Calculated properties

Compound; Symmetry; Case; Functional; Remark; Result; experiment
tetragonal RhFeTa4; P4/mcc, tetragonal; -; PBEsol+DMFT; -; "largest persistent d-electron local moment in the paramagnet 0.186 Bohr magnetons; largest instantaneous d-shell magnetic moment 1.724 Bohr magnetons; quasiparticle mass renormalization 1.088"; -
Cu2CdGeTe4; I-42m; -; MS-B86bl; -; "calculated largest energy gap near the Fermi level 0.344 eV; calculated energy separation between the highest filled and lowest empty states 0.000 eV"; -
MnSe; I-4m2; -; PBEsol0; -; "calculated largest energy gap near the Fermi level 3.709 eV; calculated energy separation between the highest filled and lowest empty states 3.709 eV; highest spin moment of any atom 4.392 Bohr magnetons"; MnSe (NaCl type, Fm-3m): band gap 2.5 eV
triclinic InMnAgTe3; P1, triclinic; neutral tellurium interstitial (Te_i), 36-atom simulation cell, with respect to the elemental phases; DFT-LDA; doubtful: it includes the strain energy of another functional's geometry; E_f 1.06 eV; -
rock-salt ScS; Fm-3m, cubic; cobalt-on-scandium substitution (CoSc), substitution level 1/16; r²SCAN; doubtful: two programs disagree under PBEsol; substitutional energy 2.42 eV; -
tetragonal Zn5Pd4Hf; P4/mmm, tetragonal; -; r²SCAN; -; electronic density of states near the Fermi level (within about 0.2 eV) 0.381 states/eV per atom; -
tetragonal Fe3MnN4; I-42m, tetragonal; neutral manganese on the iron site (MnFe) (site 2 of 2), 32-atom simulation cell, with respect to the elemental phases; r²SCAN; doubtful; E_f -1.41 eV; -
monoclinic MoSnSe4; Cm, monoclinic; 2D sheet, thickness of 4 layers; r2SCAN+rVV10; -; cleaving energy 0.39 J m-2; -
Co2AuTe4; I41/amd; Se substituting for Te, 1 in 16; r²SCAN; -; "cell parameter a 7.689 Å; length of lattice vector c 10.87 Å; doped-site bond distance d_avg, averaged over the 4 nearest neighbours 2.475 Å; atomic volume change ΔΩ/Ω0 -1.158 %"; -
tetragonal Al3PAs2; I-4m2, tetragonal; neutral hydrogen in an interstitial position (H_i), 30-atom host supercell; GGA-PBEsol; -; "spectral reflectance at 589 nm 29.42 %; real part of the complex refractive index at 589 nm 3.367; imaginary refractive index (589 nm) 0.105; real part of the complex refractive index at 193 nm 1.141; imaginary refractive index (193 nm) 2.663"; -
rhombohedral Pt3Co(11-20) slab; R-3m, rhombohedral; 5.4 Å thick layer; HSE; -; "electronic density of states near the Fermi level (within about 0.2 eV) 0.366 states/eV per atom; spin polarization P close to the Fermi level -35.84 %; highest spin moment of any atom 2.490 Bohr magnetons"; -
In5AlAs6; P31m; (10-10) surface, 19.1 Å film; mTASK; -; ionisation energy 5.07 eV; -